Simulation summary

Cl6FeIn2Pb (space group R-3) (-0.8% uniaxial strain along [11-20]) was studied in PBEsol+SOC, where its average DOS within approximately ±0.2 eV of the Fermi level equals 0.752 states/eV per atom, its largest on-site spin moment equals 3.408 μB and its magnitude of the largest atomic orbital magnetic moment equals 0.236 μB.
Within LDA, CoRuW2 (space group P4/mmm) is found to have an average DOS within approximately ±0.2 eV of the Fermi level of 0.816 states/eV per atom and a mean Fermi speed of 5.069 10⁵ m/s.
Within r2SCAN, Cu5Zn4Ga (space group P4/mmm) is found to have an average DOS within approximately ±0.2 eV of the Fermi level of 0.224 states/eV per atom.
Within WC, Ti3Ru2Cu (space group P-3m1) is found to have an average DOS within approximately ±0.2 eV of the Fermi level of 0.606 states/eV per atom.